Computed values

- Mn2IrRh2PtAlGa (space group I212121): PBEsol ρ_calc 12.20 g cm⁻³, mean nearest-neighbour (NN) spacing 2.590 Å, length of lattice vector a 6.010 Å, unit-cell edge length b 6.010 Å, c-axis lattice parameter 12.05 Å, mean interatomic distance between aluminum and its 14 nearest neighbouring atoms 2.775 Å
- Ti3MoGa2 (space group P4/mmm), (110) face, 9.0 Å film: HSE06 (remark: doubtful: it includes the strain energy of another functional's geometry) specific surface energy 2.05 J m-2
- Ba2PtNi (space group R3m), (11-20) surface, 8.6 Å film: PBEsol vacuum work function 2.57 eV
- Sc2Ni3Si (space group P63/mmc), (10-10) face, 4.3 Å film: PBEsol mean density of states in a window of roughly ±0.2 eV centred on EF 0.570 states/eV per atom
- Ta5Mo4Pt (space group P4/mmm), (101) surface, 6.3 Å film: r2SCAN (remark: doubtful) mean density of states in a window of roughly ±0.2 eV centred on EF 0.791 states/eV per atom
- LaRhNiSnSb (space group Cmme), Bi substituting for Sb, 1 in 6: MS1 (remark: doubtful: it includes the strain energy of another functional's geometry) substitution energy E_sub 1.01 eV
- Heusler MnCo2Si, Ru_Mn, 1 in 8: HISS mean density of states in a window of roughly ±0.4 eV centred on EF 0.317 states/eV per atom, spin polarisation near the Fermi level -9.75 %, total magnetic moment per cell 41.1 Bohr magnetons, maximum spin magnetic moment on a single atom 3.658 Bohr magnetons
- La2Y2Hf3 (space group Amm2): r2SCAN mean density of states in a window of roughly ±0.4 eV centred on EF 1.338 states/eV per atom, mixing energy relative to Y4Hf3 and La4Hf3 in the I4/mmm structure 19.04 meV per atom
- Hf5N4 (space group I4/m): r2SCAN+SOC calculated electronic band gap 0.00 eV
- Sc2Ni3Zn (space group P63/mmc): PBEsol c33 243.3 GPa, c44 35.30 GPa, Poisson's ratio (Voigt–Reuss–Hill average) 0.322, longitudinal sound speed in the polycrystalline material 5.700 km s⁻¹, aggregate shear-wave velocity VS 2.921 km s⁻¹, Debye characteristic temperature from elastic data 406.1 K
- CaInN (space group P4/nmm), (100) face, 10.9 Å film: PET-OMat-S (machine-learned potential) specific surface energy 0.74 J m-2
- ordered Al0.5Ga0.5P0.5As0.5 (space group I-4m2): MACE-MPA-0 (machine-learned potential) (remark: doubtful: the cell and its end members may not have kept one structure) mixing energy relative to Al2PAs and Ga2PAs in the P4/mmm structure 9.056 meV per atom